Calculated properties

At the r²SCAN level, an O atom (bonded to 1 In, 1 Ga and 1 Zn; 3.19 Å from the defect) at an O vacancy (charge 0; the missing O was bonded to 3 In and 1 Zn; nearest metals In at 1.9 Å, In at 2.2 Å, Zn at 2.3 Å, In at 2.3 Å and Zn at 3.2 Å) in amorphous oxide with a metal composition of In:Ga:Zn = 4:2:3 (remark: not checked against measurements; a learned potential made the glass; it may ionize in a larger cell; with the core hole its sign may differ) shows an O 1s BE shift (initial state only) vs. mean O BE of the defect-free film of 0.19 eV and an initial-state ΔBE(O 1s) vs. the same atom without the defect of 0.08 eV.

At the r²SCAN level, an O atom (bonded to 3 In; to 3 In and 1 Ga without the defect; 2.90 Å from the defect) at interstitial H (charge +1; as a hydroxyl; nearest metals In at 2.6 Å, In at 2.6 Å, In at 2.9 Å, In at 3.2 Å and Ga at 3.4 Å) in indium gallium oxide (amorphous, 2 In per 1 Ga) (remark: not checked against measurements; a learned potential made the glass; without the cell's charged background, about 0.2 eV higher per unit of positive charge; with the core hole its sign may differ) shows an O 1s BE shift (initial state only) vs. mean O BE of the defect-free film of 0.10 eV and an initial-state ΔBE(O 1s) vs. the same atom without the defect of 0.00 eV.

At the r²SCAN level, an O atom (bonded to 4 Ga; 3.50 Å from the defect) at an O vacancy (charge +2; the missing O was bonded to 3 Ga; nearest metals Ga at 2.1 Å, Ga at 2.4 Å, Ga at 3.0 Å, Ga at 3.2 Å and Ga at 3.5 Å) in amorphous Ga2O3 (remark: not checked against measurements; a learned potential made the glass; the structure isn't a minimum in HSE06; includes a lasting rearrangement of the glass; without the cell's charged background, about 0.2 eV higher per unit of positive charge; with the core hole its sign may differ) shows an O 1s BE shift (initial state only) vs. mean O BE of the defect-free film of 0.33 eV and an initial-state ΔBE(O 1s) vs. the same atom without the defect of 0.04 eV.

According to r²SCAN, an O atom (bonded to 2 In and 2 Ga; 2.75 Å from the defect) at interstitial H (charge -1; as H on metal; nearest metals Ga at 1.5 Å, Ga at 2.2 Å, Ga at 2.8 Å, Ga at 3.1 Å and Ga at 3.7 Å) in indium gallium oxide (amorphous, 1 In per 2 Ga) (remark: not checked against measurements; a learned potential made the glass; usually not the lowest form at this charge; includes a lasting rearrangement of the glass; without the cell's charged background, about 0.2 eV higher per unit of positive charge; with the core hole its sign may differ) has an O 1s BE shift (initial state only) vs. mean O BE of the defect-free film of -0.63 eV and an initial-state ΔBE(O 1s) vs. the same atom without the defect of -0.23 eV.